Calculated properties

crystal & system & theory & remark & result \\
\hline
amorphous indium-gallium oxide (1:2 In:Ga) & In atom (with a share of the trapped electrons; neighbours O at 2.10, 2.10 and 2.19 Å; nearest metal Ga at 2.67 Å; 1.67 Å from the defect) at an O vacancy (charge 0; the missing O was bonded to 1 In and 2 Ga; nearest metals In at 1.7 Å, Ga at 1.8 Å, Ga at 2.8 Å, Ga at 3.1 Å and In at 3.3 Å) & r2SCAN ΔSCF & not checked against measurements; a learned potential made the glass; includes a lasting rearrangement of the glass & In 3d chemical shift in binding energy, referenced to the average of all In sites in the defect-free film 0.00 eV \\
amorphous HfO2 on an amorphous In3GaZn2O8 substrate & In atom (bonded to 6 O at 2.14 to 2.37 Å; 2.9 Å from the defect's centre; 2.0 Å into the amorphous In3GaZn2O8 from the interface) at an O vacancy with added H (charge +3; 1.1 Å into the amorphous In3GaZn2O8 from the interface) in a stack & HSE06 ΔSCF & atoms' shifts narrowly missed their lab check; one small model of the interface; includes a wider rearrangement of the stack; atoms move off their sites; the passivant doesn't stay bonded at the defect & In 3d binding energy shift with respect to the same atom without the defect 0.78 eV \\
amorphous multicomponent oxide with In, Ga and Zn cations in a mole ratio of 1:4:1 & In atom (with a share of the trapped electrons; neighbours O at 2.16, 2.16 and 2.17 Å; nearest metal Zn at 2.63 Å; 4.05 Å from the defect) at an O vacancy holding one H (charge -1; as H on metal; the missing O was bonded to 1 In, 1 Ga and 1 Zn; nearest metals Ga at 1.7 Å, In at 2.0 Å, Zn at 2.2 Å, Ga at 3.2 Å and Ga at 3.7 Å) & r2SCAN ΔSCF & not checked against measurements; a learned potential made the glass; metals trap two of the electrons, and in HSE06 such forms are almost never as stable as charge +1; without the cell's charged background, about 0.2 eV higher per unit of positive charge & In 3d chemical shift in binding energy, referenced to the average of all In sites in the defect-free film -0.75 eV \\
amorphous indium-zinc oxide (1:3 In:Zn) & In atom (with a share of the trapped electrons; neighbours O at 2.19, 2.24, 2.24 and 2.34 Å; nearest metal Zn at 2.78 Å; 2.46 Å from the defect) at interstitial H (charge -1; as a hydroxyl; nearest metals In at 2.5 Å, Zn at 2.5 Å, Zn at 2.6 Å, Zn at 2.6 Å and Zn at 2.7 Å) & HSE06 ΔSCF on r2SCAN geometries & not checked against measurements; a learned potential made the glass; it may ionize in a larger cell; metals trap two of the electrons, and in HSE06 such forms are almost never as stable as charge +1; includes a lasting rearrangement of the glass; without the cell's charged background, about 0.2 eV higher per unit of positive charge & In 3d chemical shift in binding energy, referenced to the average of all In sites in the defect-free film -1.12 eV \\
amorphous multicomponent oxide with In, Ga and Zn cations in a mole ratio of 2:1:2 & metal with a share of the trapped electrons at an O vacancy (charge 0) & HSE06 ΔSCF on r2SCAN geometries & not checked against measurements; a learned potential made the glass; some sites may ionize in a larger cell & mean shift in In 3d core-electron binding energy (ΔCEBE) across 20 sites where the atom is indium, measured from that element's average in the defect-free film -0.41 eV; In 3d binding energy minus its mean value in the defect-free film (minimum over 20 In sites) -1.06 eV; In 3d binding energy minus its mean over In atoms in the defect-free film, highest of 20 sites where the atom in question is In 0.00 eV; In 3d binding energy shift scatter (1σ, 20 sites where the selected atom is In) 0.30 eV; mean In 3d core-level binding-energy shift over the 3 sites bonded to 3 O (relative to the In mean in the defect-free film) -0.48 eV; mean In 3d core-level binding-energy shift over the 12 sites bonded to 4 O (relative to the In mean in the defect-free film) -0.38 eV \\
amorphous multicomponent oxide with In, Ga and Zn cations in a mole ratio of 3:2:1 & In atom (neighbours O at 2.01, 2.10, 2.11 and 2.21 Å; H at 1.75 Å; nearest metal In at 3.16 Å; 1.75 Å from the defect) at an O vacancy holding two H (charge 0; as two H on metals; the missing O was bonded to 3 In and 1 Ga; nearest metals In at 2.1 Å, Ga at 2.2 Å, In at 2.4 Å, In at 2.4 Å and Ga at 3.7 Å) & LAK ΔSCF on r2SCAN geometries & not checked against measurements; a learned potential made the glass & In 3d chemical shift in binding energy, referenced to the average of all In sites in the defect-free film -0.78 eV \\
amorphous indium-zinc oxide (2:1 In:Zn) & In atom (neighbours O at 2.04, 2.12, 2.14 and 2.36 Å; H at 1.81 Å; nearest metal In at 3.09 Å; 1.81 Å from the defect) at an O vacancy holding one H (charge +1; as H on metal; the missing O was bonded to 3 In; nearest metals In at 2.0 Å, In at 2.3 Å, In at 2.4 Å, In at 3.1 Å and In at 3.2 Å) & HSE06 ΔSCF on r2SCAN geometries & not checked against measurements; a learned potential made the glass; the structure isn't a minimum in HSE06; without the cell's charged background, about 0.2 eV higher per unit of positive charge & In 3d chemical shift in binding energy, referenced to the average of all In sites in the defect-free film 0.52 eV \\
amorphous multicomponent oxide with In, Ga and Zn cations in a mole ratio of 2:3:1 & metal with a share of the trapped electrons at an O vacancy holding one H (charge -1; with two electrons trapped on metals) & LAK ΔSCF on r2SCAN geometries & not checked against measurements; a learned potential made the glass; without the cell's charged background, about 0.2 eV higher per unit of positive charge; some sites may ionize in a larger cell; some sites aren't minima in HSE06; some sites include a lasting rearrangement of the glass; most sites are probably less stable than at charge +1 & mean In 3d core-level binding-energy shift over the 6 sites bonded to 3 O (relative to the In mean in the defect-free film) -0.59 eV; mean In 3d core-level binding-energy shift over the 14 sites bonded to 4 O (relative to the In mean in the defect-free film) -0.39 eV; mean In 3d core-level binding-energy shift over the 3 sites bonded to 5 O (relative to the In mean in the defect-free film) -0.44 eV \\
amorphous indium-gallium oxide (1:5 In:Ga) & In atom (neighbours O at 2.06, 2.08, 2.15, 2.18 and 2.23 Å; nearest metal Ga at 3.06 Å; 2.29 Å from the defect) at an O vacancy (charge +2; the missing O was bonded to 1 In and 2 Ga; nearest metals Ga at 2.1 Å, In at 2.3 Å, Ga at 3.1 Å, Ga at 3.5 Å and In at 3.6 Å) & r2SCAN ΔSCF & not checked against measurements; a learned potential made the glass; without the cell's charged background, about 0.2 eV higher per unit of positive charge & In 3d chemical shift in binding energy, referenced to the average of all In sites in the defect-free film 0.64 eV \\
amorphous multicomponent oxide with In, Ga and Zn cations in a mole ratio of 3:1:1 & In atom (with a share of the trapped electrons; neighbours O at 2.03, 2.26 and 2.30 Å; nearest metal Ga at 2.66 Å; 1.45 Å from the defect) at an O vacancy (charge 0; the missing O was bonded to 2 In and 1 Ga; nearest metals In at 1.4 Å, Ga at 1.8 Å, In at 2.9 Å, In at 3.3 Å and Zn at 3.5 Å) & LAK ΔSCF on r2SCAN geometries & not checked against measurements; a learned potential made the glass; includes a lasting rearrangement of the glass & In 3d chemical shift in binding energy, referenced to the average of all In sites in the defect-free film 0.17 eV \\
glassy In2O3 & In atom (with a share of the trapped electrons; neighbours O at 2.15, 2.18, 2.19 and 2.32 Å; nearest metal In at 2.88 Å; 2.01 Å from the defect) at an O vacancy (charge 0; the missing O was bonded to 3 In; nearest metals In at 1.8 Å, In at 2.0 Å, In at 2.6 Å, In at 3.5 Å and In at 3.8 Å) & LAK ΔSCF on r2SCAN geometries & not checked against measurements; a learned potential made the glass; the structure isn't a minimum in HSE06 & In 3d chemical shift in binding energy, referenced to the average of all In sites in the defect-free film -0.13 eV \\
amorphous In-Ga-Zn oxide (In:Ga:Zn = 5:1:6) & In atom (with a share of the trapped electrons; neighbours O at 2.15, 2.18, 2.20, 2.27 and 2.31 Å; nearest metal Zn at 2.62 Å; 2.53 Å from the defect) at interstitial H (charge -1; as a hydroxyl; nearest metals Ga at 2.4 Å, In at 2.5 Å, Ga at 2.5 Å, Zn at 2.6 Å and Zn at 2.6 Å) & LAK ΔSCF on r2SCAN geometries & not checked against measurements; a learned potential made the glass; it may ionize in a larger cell; metals trap two of the electrons, and in HSE06 such forms are almost never as stable as charge +1; includes a lasting rearrangement of the glass; without the cell's charged background, about 0.2 eV higher per unit of positive charge & In 3d chemical shift in binding energy, referenced to the average of all In sites in the defect-free film -0.67 eV \\